* Na4MoFe2As4 (P-42m): r²SCAN+rVV10 cell volume per atom 20.5 Å3/atom
* LiSrLa3FeO8 (Amm2): r²SCAN+U formation energy -3.08 eV per atom